We ran PBEsol on the (0001) surface plane of heazlewoodite (Ni₃S₂) (7.0 Å film) and found that its E_surf is 1.54 J/m².
We ran PBEsol on SrMgO₄ (P2₁/c) and found that its cell volume per atom is 11.9 Å3/atom.
When the (110) surface of LaB5P (P4mm) (5.9 Å film) is calculated with revPBE (remark: doubtful: it includes the strain energy of another functional's geometry), the E_surf is 1.96 J/m².
When CuSe₂(001) (Pa3̄) (9.1 Å film) is calculated with PET-OMat-S (machine-learned potential), the E_surf is 0.14 J/m².
We ran r²SCAN on a sheet of ZrSSe (P63mc) (4 layers) (remark: doubtful) and found that its ionisation energy is 5.95 eV.
When Sb(Ti) in PbLa₂TiO₆ (R3̄) (1 in 4) is calculated with PBE (remark: doubtful), the ΔE_sub is 6.18 eV.
When tetragonal ZrO₂(100) (5.4 Å film) is calculated with HSE06@PBE, the ionisation energy is 6.14 eV.
We ran PET-OMat-S (machine-learned potential) on CuAu-I-type GaSb₀.₅As₀.₅ and found that its cell volume per atom is 26.9 Å3/atom.
We ran PBEsol on the (010) surface of Ca2SnO4 (Pbam) (4.8 Å film) and found that its E_surf is 1.35 J/m².
When the (10-10) surface of wurtzite ZnO (P63mc) (11.2 Å film) is calculated with PBEsol, the E_surf is 1.01 J/m².
We ran PBE on Ga₂NP(112̄0) (P3m1) (7.1 Å film) and found that its ionisation energy is 5.35 eV.
We ran PBEsol on the (11-20) surface of Ge5Si2C (P3m1) (5.6 Å film) and found that its avg. NN distance r_NN is 2.236 angstrom, its distance between the top and bottom atomic planes of the slab is 4.892 angstrom and its closest atom–atom distance is 1.609 angstrom.